compound  space group  functional  net magnetic moment μ [Bohr magnetons per atom]
tetragonal UAg2Si2  P4/nmm  rVV10  0.50